Calculated properties

compound & system & functional & remark & q$_{Bader}$ of the reacting Cu atom at the transition state [e] & q$_{Bader}$ of the reacting Hf atom at the transition state [e] & q$_{Bader}$ of the reacting N atom at the transition state [e] \\
\hline
bare Cu(100) & reaction Hf(NMe2)4 → Hf(NMe2)3* + NMe2* (Hf(NMe2)4 = tetrakis(dimethylamido)hafnium) at a full inhibitor layer of aniline (bound by aniline → C6H6N* + ½ H2; 3.9 per nm²), 1.01 nm² cell & r2SCAN+rVV10 & an unconfirmed saddle; the inhibitors move aside, over an unknown barrier & 0.23 & 2.34 & -1.13 \\